[RPBE//rev-vdW-DF2] reaction 1/2 Co2(CO)8(g) + 4 N2O(g) → Co(s) + 4 CO2(g) + 4 N2(g) (remark: this method missed its lab check, putting depositions too far uphill): reaction energy (electronic) = -11.16 eV, Gibbs free energy change at 200 °C for gaseous reactants and products each at 1 bar = -13.48 eV, Gibbs free energy change at 300 °C for gaseous reactants and products each at 1 bar = -13.93 eV, Gibbs free energy change at 400 °C for gaseous reactants and products each at 1 bar = -14.39 eV
[PBEsol ΔSCF on r2SCAN+rVV10 geometries] silanol-terminated SiO₂ (α-cristobalite, (101) face) with 4.9 single ≡Si–OH sites per nm², O atom (in C9H17N2O3Zr; bonded to O and C; accepting an H bond from O) of the adsorbed product of the step O-Zr(C5H5)(NMe2)2* + O3 → O-Zr(C5H5)(NMe2)(NMeCH2-OOOH)* (earlier: ZrCp(NMe2)3 binds at O-H and loses NMe2 as HNMe2), adsorption density 0.61 nm⁻² (remark: not checked against measurements; the product may have lower forms; less sure, as electrons probably drifted into a level that the hole pulls down): O 1s binding energy shift relative to O bonded to O in gas-phase O₃ = -2.59 eV